Calculated properties

Task: estimate the r2SCAN+rVV10 result for AsIF₈ (C2/c).
Answer: average Bader charge of As 3.25 e, average Bader charge of I 1.98 e and average Bader charge of F -0.65 e

Task: estimate the r2SCAN+rVV10 result for C$_{13}$H$_{14}$N$_2$O (P$\bar{1}$, no. 2).
Answer: cell volume per atom 8.7 Å³/atom

Task: estimate the DFT-HSE06 result for LiPuO$_4$ (P2$_1$/c, no. 14).
Answer: computed minimum direct band gap 3.28 eV

Q: What does DFT-r2SCAN give for Y$_5$Te (Cm, no. 8)?
A: The Y-4d N(E$_F$) per eV per Y atom is 0.69, the Te-5s N(E$_F$) per eV per Te atom is 0.009 and the Te-5p N(E$_F$) per eV per Te atom is 0.060.

Q: What does DFT-r2SCAN give for Pd$_2$As$_2$O$_7$ (C2/c, no. 15)?
A: The elastic shear modulus is 26.0 GPa, the modulus of elasticity in tension is 67.2 GPa, the Poisson ratio is 0.29, the D$_{calc}$ is 5.30 g/cc, the bulk modulus (K) is 48.4 GPa and the A$_U$ is 5.4.

Q: What does r2SCAN+rVV10 give for CsRbTiS$_3$ (C2/m, no. 12)?
A: The m$_e$* is 4.50 mₑ.

Q: What does r2SCAN+U shifted to the HSE06 gap give for CsCrAs$_2$O$_7$ (P2$_1$/c, no. 14)?
A: The long-wavelength refractive index is 1.76, the ion-clamped dielectric constant is 3.09, the real part of the complex refractive index at 589 nm is 1.78, the long-wavelength refractive-index anisotropy is 0.027, the optical birefringence at 589 nm is 0.029 and the Abbe value is 42.

Q: What does DFT-r2SCAN give for uranium diarsenide (Pnma, no. 62)?
A: The U-6d N(E$_F$) per eV per U atom is 0.091, the U-5f N(E$_F$) per eV per U atom is 0.76, the As-4s N(E$_F$) per eV per As atom is 0.010 and the As-4p N(E$_F$) per eV per As atom is 0.10.

Task: estimate the DFT-r2SCAN result for Y$_3$NiSn$_7$ (Amm2, no. 38).
Answer: mean Bader basin volume V$_{Bader}$ of Y 17.4 Å3, mean Bader basin volume V$_{Bader}$ of Ni 16.1 Å3 and mean Bader basin volume V$_{Bader}$ of Sn 28.7 Å3

Q: What does DFT-r2SCAN give for HfMoGe (Pnma, no. 62)?
A: The Fermi-level density of states is 0.36 per eV per atom.

Q: What does r2SCAN+U give for CuHfF$_6$ (I4/mmm, no. 139)?
A: The copper electric field gradient (V$_{zz}$) is 32.2 ×10²¹ V/m², the η of the EFG at Cu is 0.00, the Cu quadrupolar coupling constant C$_Q$ (absolute value) is 171 MHz, the highest NQR transition frequency for Cu is 85.5 MHz, the hafnium electric field gradient (V$_{zz}$) is 12.6 ×10²¹ V/m² and the η of the EFG at Hf is 0.00.

Q: What does DFT-r2SCAN give for MgPd$_6$Pt (P4/mmm, no. 123)?
A: The platinum site moment is 0.21 μ_B.

Task: estimate the r2SCAN+U result for MgCr$_2$Sb$_2$(PO$_4$)$_4$ (P$\bar{1}$, no. 2).
Answer: chromium site moment 3.09 μ_B

Q: What does DFT-r2SCAN give for Hf4NbIr3 (I4/mmm)?
A: The average interband dielectric loss factor ε″ over the 800–2500 nm band is 48.

Q: What does DFT-r2SCAN give for Ba$_2$Pd$_3$PtIn$_4$ (P$\bar{4}$m2, no. 115)?
A: The occupation n_5s per In atom is 1.4, the DOS-weighted average of E − E$_F$ over occupied In 5s states is -5.51 eV, the occupation n_5p per In atom is 2.1 and the DOS-weighted average of E − E$_F$ over occupied In 5p states is -2.52 eV.

Q: What does r2SCAN+rVV10 give for Rb$_2$YAcS$_4$ (P2/m, no. 10)?
A: The m$_e$* is 0.62 mₑ.